Calculated properties

Within GGA-PBE, BiAlO₃ (space group R32) is found to have a mass per unit volume of 7.527 g/cm³, an average nearest-neighbor distance ⟨dNN⟩ of 2.036 Å, a length of lattice vector a of 5.528 Å, a c-axis lattice parameter of 14.20 Å and a Bi-site bond length averaged over the 6 nearest neighbours of 2.423 Å. Experiment gives BiAlO3 (perovskite, R3c) a density of 8.201 g/cm³ (from unit-cell volume).